compound, space group, case, method, result
Ru-Ir-Co compound Ru3Ir2Co, C2/m, -0.5% equibiaxial strain in (100), PBEsol, lattice constant a 8.808 Å; lattice constant b 2.646 Å; lattice constant c 7.393 Å; density 15.90 g/cm³; mean distance to the nearest neighbour 2.589 Å; shortest distance from Co to its first shell of neighbours 2.577 Å
hexagonal BaZrSe3, P63/mmc, -, MACE-MPA-0 (machine-learned potential), volume 29.5 Å³/atom